| formula | symmetry | theory | image contrast of the mask's dense lines [%] | mask-induced best-focus difference between two pitches [nm] |
|---|---|---|---|---|
| ordered Ta0.5Nb0.5As | Imm2, #44 | Meep, on r2SCAN | 94.0 | 5.3 |